Simulation summary

At the r2SCAN level, Ir₂MgO₉Sr₃ (P3̄m1) shows a main component Vzz of the EFG tensor at Mg of -0.04 ×10²¹ V/m². At the r2SCAN level, Ca₂La₃Pt₂ (C2/m) shows an interband ε2 at 0.5 eV of 68, an interband ε2 at 0.75 eV of 47, an interband ε2 at 1 eV of 37, an interband ε2 at 1.25 eV of 29, an interband ε2 at 1.5 eV of 23 and an interband ε2 at 2 eV of 12. According to r2SCAN, Ga₂Mg₂Zn₃ (C2/m) has a wavelength of the dip in R(λ) of 650 nm and a reflectivity at the dip of 67 %. At the r2SCAN+rVV10 level, LiPaPb₂S₅ (Cmc2₁) shows a shortest Li–S distance of 2.37 angstrom, a shortest Pa–S distance of 2.60 angstrom and a shortest Pb–S distance of 2.77 angstrom. At the r2SCAN+U level, GaLiO₄V (C2/m) shows an E_VBM − E_VBM(opposite spin) of 1.51 eV and an energy separation between the spin-up and spin-down conduction band minima of 0.63 eV. According to r2SCAN, HO₁₂P₄Sm (P1̄) has an average volume of samarium atoms by Bader partitioning of 15.4 Å3, an average volume of hydrogen atoms by Bader partitioning of 1.4 Å3, an average volume of phosphorus atoms by Bader partitioning of 2.8 Å3 and an average volume of oxygen atoms by Bader partitioning of 16.5 Å3. At the r2SCAN level, PtRhW (I4mm) shows a plasma energy of 6.61 eV, a Fermi velocity vF (rms) of 5.92 ×10⁵ m/s, a ρ0 × λ of 7.14 ×10⁻¹⁶ Ω m², a lowest free-carrier plasma energy of 3.61 eV, a maximum plasma frequency of 7.69 eV and a figure of merit ρλ along the optimal transport axis of 5.42 ×10⁻¹⁶ Ω m². At the r2SCAN level, GeIn₇IrO₈ (F4̄3m) shows an average volume of indium atoms by Bader partitioning of 16.8 Å3, an average volume of germanium atoms by Bader partitioning of 8.0 Å3, an average volume of iridium atoms by Bader partitioning of 25.6 Å3 and an average volume of oxygen atoms by Bader partitioning of 13.9 Å3.